When an O atom (neighbours Ga at 1.82 Å (which has 4 O), Ga at 1.89 Å (4 O), In at 2.24 Å (6 O); 1.53 Å from the defect) at an O vacancy (charge +2; the missing O was bonded to 2 Ga and 1 Zn; nearest metals Ga at 1.9 Å, Ga at 2.0 Å, Zn at 2.7 Å, Zn at 2.8 Å and Zn at 3.2 Å) in amorphous InGaZnO4 (cooled at 3 K/ps) (1 eV broadening, energy scale calibrated to ZnO's measured peak) is calculated with LAK with a full core hole on r2SCAN geometries (remark: not checked against measurements; a learned potential made the glass), the absolute height of the 1st of 2 peaks in the oxygen K-edge absorption spectrum is 1.20 Mb and the absolute height of the 2nd of 2 peaks in the oxygen K-edge absorption spectrum is 0.64 Mb.